Computed values

compound, symmetry, case, theory, result
rhombohedral Mg2AuN, R3m, -, mBEEF, energy of formation -0.70 eV per atom
tetragonal WPt2Cu, P4/mmm, biaxially strained by +0.75% in the (100) plane, PET-OMAD-S (machine-learned potential), lowest optical phonon at the zone centre (negative if imaginary) 95.23 cm⁻¹
tetragonal Au2ScBO4, I-4, lattice fixed to that of Ag2ScBO4, optPBE-vdW, density of states within about 0.2 eV of the Fermi level 0.279 states/eV per atom
AgBiO2, P21/m, -, r2SCAN, density 8.092 g/cm³; mean distance to the nearest neighbour 2.088 Å; lattice constant a 6.608 Å; lattice constant b 3.537 Å; lattice constant c 6.792 Å; β of the conventional cell 115.6 °
trigonal ordered Mg0.5Zn0.5Se, P3m1, -, PBEsol, hole mass (harmonic mean over directions) 0.343 m_e; shear modulus (Hill average) 18.98 GPa; Young's modulus (Hill average) 51.09 GPa; elastic constant C11 82.30 GPa; elastic constant C12 43.75 GPa
tetragonal TaZr4Zn3, P4/mmm, -, HSE06, density of states within about 0.2 eV of the Fermi level 0.655 states/eV per atom
monoclinic Ag2HgGeS2Te2, C2, -1.5% strain applied along the [010] axis, LDA, volume 25.6 Å³ per atom
Li4OBr2, I4/mmm, +2.25% uniaxial strain along [110], DD-RSH-CAM, theoretical band gap 7.70 eV